When the band of the antisymmetric C-H stretch of CH3 bonded to N (the lower in wavenumber of 2 such; 3 modes per cell) at the reacting site after the step N-H* + Hf(NEtMe)4 → N-Hf(NEtMe)3* + HNEtMe on low-cristobalite SiO2(101) (NH2 coverage: 4.9 nm⁻²) (in-plane cell area of 1.6 nm²) is calculated with r2SCAN+rVV10 (remark: not checked against measurements; one of several forms of this termination; the product may have lower forms), the IIR per cell (E ⊥ surface) is 17 km/mol.
We ran r2SCAN+rVV10 on the band of the Si-B stretch of BH2 bonded to two Si (mixed with the wag of BH2 bonded to two Si; motion of the slab's own bonds; the higher in wavenumber of 2 such; one mode per cell) at the reacting site after the step BH3(g) + H* → BH2* + H2(g) (at a surface Si atom) on H-passivated Si(001)-2×1 (in-plane cell area of 2.4 nm²) (remark: not checked against measurements; this method's intensities are noisy on Si and Ge, and weak ones by twofold or more; the product may have lower forms) and found that its IIR per cell (E ⊥ surface) is 0.4 km/mol.